Sc6RhP2 [P-62m]
functional: DFT-HSE06
remark: without LO-TO splitting
top optical phonon: 301 cm-1

Ti4N3O [No. 65]
functional: TM
density of states within about 0.2 eV of the Fermi level: 0.398 states/eV per atom